Computed values

[PBE] Hf5SiN8 (I-4), at 4 GPa: theoretical smallest direct gap = 1.851 eV